Compound & Case & Functional & Remark & O 1s binding energy (referenced to the vacuum level of the adsorbate-free surface, calibrated to one measured line) [eV] & O 1s chemical shift referenced to the substrate's own O 1s line [eV] \\
\hline
(101) surface of α-cristobalite SiO2 with a single-silanol density of 4.9 nm⁻² & surface O atom (bonded to Si, and to Zr of the adsorbate; 0.1 Å above the adsorbate-free surface's top heavy atom) beside reacted ZrCp(NMe2)3 (turned into C11H24N3Zr (with H from the slab, on O)), coverage 0.61 per nm² & HSE06 ΔSCF on r2SCAN+rVV10 geometries & its lab check passed, but had no case like this; other products may be lower & 536.09 & -1.86 \\